Computed values

Within HSE06, a (001)-oriented surface of NiIr2 (space group Pnma, orthorhombic) (15.8 Å film) is found to have a calculated band gap E_g of 0.00 eV.
Within r²SCAN, bismuth on the selenium site (Bi_Se) (site 3 of 7) in Pt2Zr2SSe7 (space group P3m1, trigonal) (1 in 21) is found to have a N(E) within ~0.4 eV of E_F of 0.227 states/eV per atom.